DFT results

r²SCAN+rVV10 gives In2 S2 Te2 Zn1 (space group P1, #1) (T = 600 K) a cubic forces at classical thermal displacements percent of harmonic of 28, a four phonon percent of heat carrying phonons scattering of 19 and a tunnelling percent of conductivity of 3.